Computed values

At the PBEsol on HSE06 geometries level, a vacancy–Sn defect pair (V_P–Sn_In) in zinc-blende indium phosphide (charge +1, spin 1/2, about Cs symmetry, nucleus: In with 4 P at 2.55 to 2.57 Å, 7.27 Å from the atom with the most spin, mean of 2 alike) (remark: this charge is never the stable one; the isotropic part lacks core polarization) shows a ¹¹⁵In isotropic hyperfine constant of 95.1 MHz and an axial hyperfine parameter b for indium-115 (with A∥ = a + 2b) of 4.38 MHz. At the PBEsol ΔSCF on r2SCAN+rVV10 geometries level, a surface Ti atom (bonded to 5 O, and to I of the adsorbate; 0.8 Å below the adsorbate-free surface's top heavy atom) beside reacted SiH2I2 (split into H2ISi (on O and Ti) and I (on Ti)) on clean (101) face of TiO2 in the anatase structure (surface concentration Γ = 0.86 nm⁻²) (remark: its lab check passed, but had no case like this; other products may be lower; less sure, as electrons probably drifted into a level that the hole pulls down; less sure for a transition metal in a compound) shows a Ti 2p3/2 CLS relative to the substrate component of -0.20 eV. At the rev-vdW-DF2 level, SiHCl3 adsorbed on Si-terminated TaSi2(10-12) precovered with 15.7 F per nm² (1.53 nm² surface supercell) (remark: this method missed its lab check on clean surfaces; the surface itself rearranges; the layer rearranges into a lower form than its reference; the layer has a lower arrangement that the search missed; the search may have missed a lower arrangement of the layer; may include a further rebuilding of the surface) shows an adsorption energy E_ads (negative = bound) of -0.38 eV. According to r2SCAN on HSE06 geometries, substitutional Cr on the Al site (Cr_Al) in w-aluminum nitride (charge -2, spin 5/2, about C3v symmetry, nucleus: Al with 4 N at 1.88 to 1.89 Å, 5.1 Å from the atom with the most spin) (remark: the isotropic part lacks core polarization) has an a_iso(²⁷Al) of 2.83 MHz and an axial part b of the aluminum-27 hyperfine interaction (A∥ = A_iso + 2b) of 0.28 MHz. According to LAK on r2SCAN geometries, an In atom (bonded to 6 O and 1 H; to 6 O without the defect; 1.93 Å from the defect) at interstitial H (charge -1; as H on metal; nearest metals In at 1.8 Å, In at 1.9 Å, In at 2.9 Å, In at 3.2 Å and In at 3.3 Å) in amorphous In-Ga oxide (In:Ga = 3:1) (remark: such values missed their lab check, which had only other elements; a learned potential made the glass; usually not the lowest form at this charge) has a ¹¹⁵In quadrupole coupling C_Q (eQV_zz/h) of 64 MHz. According to r2SCAN on HSE06 geometries, a vacancy–Ta defect pair (V_Sn–Ta_Sn) in tetragonal rutile tin dioxide (charge -2, spin 1/2, about C1 symmetry, nucleus: O with 3 Sn at 2.07 to 2.08 Å, 2.63 Å from the atom with the most spin) (remark: in a test radical the isotropic part was over 25% off the all-electron value) has an isotropic hyperfine parameter a for ¹⁷O of -15.8 MHz and a uniaxial hyperfine constant b of the oxygen-17 nucleus (A∥ = a + 2b) of -14.5 MHz. According to DD-RSH-CAM, an interstitial W atom (W_i) in ordered Ga0.75Al0.25P (space group P-43m, cubic) (chemically ordered alloy) has a r_min(W–Ga), charge state q = +3 of 2.63 Å, a r_min(W–Ga), charge state q = +2 of 2.57 Å, a r_min(W–Al), charge state q = +1 of 2.57 Å and a r_min(W–Ga), charge state q = 0 of 2.54 Å. At the HISS level, a Ge monovacancy (V_Ge) in argutite (germanium dioxide) (overall spin moment 1 μB when the defect charge is -3, 0 μB when it is -4) (remark: this method missed its lab check) shows a transition level (3−/4−) above Ev of 2.70 eV and a transition level (3−/4−) below Ec of 2.34 eV. According to DFT (PBEsol), a single Ti adatom on Pt(111) under 3% of biaxial tension (remark: the same calculation in r2SCAN+rVV10 missed its lab check on metal adatoms) has an adsorption energy referenced to the isolated gas-phase atom (negative if bound) of -7.712 eV. According to ωB97M-V//ωB97X-D3(BJ), the reaction of WOClI3 with HI to form WOI4 and HCl in the gas phase has an Eckart tunneling correction factor for the highest transition state at 100 °C of 1.1, an Eckart tunneling correction factor for the highest transition state at 200 °C of 1.1, an Eckart tunneling correction factor for the highest transition state at 300 °C of 1.1 and an Eckart tunneling correction factor for the highest transition state at 400 °C of 1. At the ωB97M-V//ωB97X-D3(BJ) level, the bimolecular gas-phase insertion step SiHCl + RhCl(CO)2 → Rh(SiHCl2)(CO)2 (remark: this method missed its lab check on transition metals' reaction enthalpies; an atom bridges the metal and another atom in the product) shows a 298 K reaction enthalpy of -268.5 kJ/mol, a ΔG_rxn (100 °C, 1 bar) of -203.5 kJ/mol, a ΔG_rxn (200 °C, 1 bar) of -185.6 kJ/mol, a ΔG_rxn (300 °C, 1 bar) of -167.7 kJ/mol and a ΔG_rxn (400 °C, 1 bar) of -149.9 kJ/mol. At the optB88-vdW//rev-vdW-DF2 level, the process Mo(NH)I3(a) → Mo(HI)NI2(a) on a β-Mo2N(001) slab terminated by Mo/N (remark: this method puts whole depositions too far uphill; the program warned about an electronic state) shows a reaction energy for separately adsorbed reactants and products of 1.94 eV. According to r2SCAN on HSE06 geometries, a W–C defect pair (W_Hf–C_O) in m-hafnium oxide (charge -1, spin 1/2, on the O site with 4 Hf at a mean 2.20 Å, about C1 symmetry, nucleus: Hf with 6 O at 2.06 to 2.24 Å and 1 C at 2.29 Å, 3.53 Å from the atom with the most spin) (remark: hardly checked against measurements for such a metal; the isotropic part lacks core polarization) has an A_iso(¹⁷⁷Hf) of -8.30 MHz and a ¹⁷⁷Hf dipolar HFC A_dip (A∥ = A_iso + 2A_dip) of -0.86 MHz. According to r2SCAN ΔSCF on r2SCAN+rVV10 geometries, an O atom (bonded to H and O, and to Co of the surface) of intact adsorbed H2O2 on bare Co(0001) (coverage 1.19 per nm²) (remark: at best metastable, as a reacted form is lower) has an O 1s core-level binding energy (CLBE, Fermi-level reference, aligned to one measured peak) of 532.70 eV. According to r2SCAN+rVV10, Al/H co-substituted polar orthorhombic Hf0.5Zr0.5O2, Al at 3.12% of the cation sublattice and H at 1.56% of the anion sublattice (stress-free, Zr16Hf15AlO63H SQS supercell, one configuration) has a mean static dielectric constant at fixed strain of 22.8, a clamped static relative permittivity along a (long axis) of 19.7, a clamped static relative permittivity along b of 24.7 and a static k value along the polar c axis at fixed strain of 24.0. At the optB86b-vdW on r2SCAN geometries level, Ni migration by the vacancy mechanism in NiSi2 (space group Fm-3m) (self-diffusion, rich limits set by the pure elements or spontaneous vacancies, ignoring other compounds) (remark: the same calculation in r2SCAN missed its lab check; diffusion in real samples may be far faster) shows a Q with thermal equilibrium vacancies (Ni-rich limit) of 5.17 eV and a Q with thermal equilibrium vacancies (Si-rich limit) of 4.18 eV.